DFT results

[r²SCAN] Al3HO5 (P-1): G = 130 GPa, Young's modulus E = 320 GPa
[r²SCAN] CaAu (Cmcm): G = 20 GPa, Young's modulus E = 54 GPa
[r²SCAN] F6InP (R-3): G = 6 GPa, Young's modulus E = 16 GPa
[r2SCAN+U] Li3Mg2FeO6 (C2/m): G = 79 GPa, Young's modulus E = 192 GPa
[r2SCAN+rVV10] Al4As2La7RbSi4Te2 (R-3m): G = 41 GPa, Young's modulus E = 101 GPa
[r²SCAN] Co-Al compound Co14Al (P4_2/mnm): G = 62 GPa, Young's modulus E = 169 GPa
[r²SCAN] FeWN2 (P63/mmc): G = 104 GPa, Young's modulus E = 279 GPa
[r²SCAN] LiSrAlN2 (lithium strontium aluminum nitride) (P2_1/c): G = 64 GPa, Young's modulus E = 156 GPa
[r2SCAN+rVV10] OsSTe (Pbca): G = 108 GPa, Young's modulus E = 265 GPa
[PBEsol] Lu4Sc11O21 (lutetium scandium oxide) (P-1): G = 99 GPa, Young's modulus E = 252 GPa
[LDA] ScZr5Cu2Ga2Si7S2 (Pmmn): G = 86 GPa, Young's modulus E = 211 GPa
[r2SCAN+rVV10] GeSSnTe (R3m): G = 24 GPa, Young's modulus E = 59 GPa
[r2SCAN+rVV10] GdLu2Al5O12 (gadolinium lutetium aluminum oxide) (I4_1/acd): G = 114 GPa, Young's modulus E = 287 GPa
[r²SCAN] Mo3GaSi5 (molybdenum gallium silicide) (P3_221): G = 162 GPa, Young's modulus E = 388 GPa
[r²SCAN] K2TiN2 (potassium titanium nitride) (Ibam): G = 20 GPa, Young's modulus E = 53 GPa
[r²SCAN] HfZrO4 (P-1): G = 97 GPa, Young's modulus E = 251 GPa
[r²SCAN] ScIr2O6 (P-31m): G = 51 GPa, Young's modulus E = 141 GPa
[r2SCAN+rVV10] Al5As2Cu3Se6 (I-43m): G = 34 GPa, Young's modulus E = 89 GPa
[r2SCAN+rVV10] Sc-Ta-W-Re compound Sc2Ta2W3Re2 (I4mm): G = 68 GPa, Young's modulus E = 183 GPa
[r2SCAN+rVV10] LiGaO2 (lithium gallate) (I4_1/amd): G = 104 GPa, Young's modulus E = 255 GPa
[r2SCAN+rVV10] BiGe2Pd6 (P-62c): G = 32 GPa, Young's modulus E = 90 GPa
[r2SCAN+rVV10] SrRuGe (P4/nmm): G = 36 GPa, Young's modulus E = 88 GPa
[r²SCAN] Ni-Zn-Ga compound Ni5Zn3Ga2 (C2/m): G = 50 GPa, Young's modulus E = 136 GPa
[r²SCAN] La-Au-Al compound LaAuAl6 (P4/mmm): G = 45 GPa, Young's modulus E = 115 GPa
[r²SCAN] Ni-Cu-Al compound NiCu2Al3 (R-3m): G = 68 GPa, Young's modulus E = 176 GPa
[r2SCAN+rVV10] Ga3KLiPt3Zn2 (P4/nmm): G = 19 GPa, Young's modulus E = 51 GPa
[r²SCAN] In6N4Ni13Pd4Pt (Pmm2): G = 61 GPa, Young's modulus E = 164 GPa
[r2SCAN+rVV10] Cs2InBTe5 (P-1): G = 7 GPa, Young's modulus E = 17 GPa
[r2SCAN+rVV10] Bi2Cd3F10O (P1): G = 32 GPa, Young's modulus E = 84 GPa
[r²SCAN] ZrCu2Si2 (zirconium copper silicide) (I4/mmm): G = 77 GPa, Young's modulus E = 198 GPa
[r²SCAN] HfO9PtSnSr3 (P2_1/c): G = 83 GPa, Young's modulus E = 214 GPa
[r2SCAN+rVV10] Bi4Si3O12 (I-43d): G = 58 GPa, Young's modulus E = 137 GPa